| Formula | Symmetry | Functional | Result |
|---|---|---|---|
| AuMg3 | P6_3cm | DFT-r2SCAN | 5d-projected local density of states at the Fermi level per eV per gold atom 0.026 |
| Ga3NiCaGe | I4mm | DFT-r2SCAN | 3d-projected local density of states at the Fermi level per eV per calcium atom 0.23; 3d-projected local density of states at the Fermi level per eV per nickel atom 0.37; 4s-projected local density of states at the Fermi level per eV per gallium atom 0.059; 4p-projected local density of states at the Fermi level per eV per gallium atom 0.23; 4s-projected local density of states at the Fermi level per eV per germanium atom 0.049; 4p-projected local density of states at the Fermi level per eV per germanium atom 0.23 |